Simulation summary

| Formula | Functional | Remark | Cu vacancy formation energy [eV] | Self-interstitial formation energy in Cu [eV] |
|---|---|---|---|---|
| Cu self-diffusion along the Σ27 (115)[1-10] symmetric tilt grain boundary in fcc Cu | GGA-PBEsol | the same calculation in r2SCAN missed its lab check | 0.95 | 1.55 |